compound; space group; method; result
In4Pd2RhCa; R-3m; r2SCAN; "permittivity at 633 nm (ε1) -6.4; permittivity at 633 nm (ε2) 13"
Ir3RhCa2Sb4; P-4m2; r2SCAN; "resistivity times mean free path along worst axis 101 ×10⁻¹⁶ Ω m²; spin polarisation of current 4 %"
Au6AgBa2Si; R-3m; r2SCAN; "electrons per atom (filled shells, Si 3p) 3.3; band centre from the Fermi level (filled shells, Si 3p) -4.39 eV"
Zn3Au2Sr; P6/mmm; r2SCAN; bulk modulus 81 GPa
3R-silver ferrite; -; r²SCAN+U; "quadrupole coupling size (O) 2.55 MHz; highest NQR line (O) 0.766 MHz"
ScZr4P5; I4/mmm; r2SCAN; mean interband ε2 from 800 to 2500 nm 13
InCa3Sb2N; Immm; r²SCAN+rVV10; "elastic constant (C11) 98.4 GPa; elastic constant (C12) 34.0 GPa; elastic constant (C13) 34.9 GPa; elastic constant (C22) 129 GPa; elastic constant (C23) 18.0 GPa; elastic constant (C33) 114 GPa"
Zn3NiLa4; P4/mmm; r2SCAN; "electrons per atom (filled shells, Zn 3d) 9.9; band centre from the Fermi level (filled shells, Zn 3d) -7.18 eV"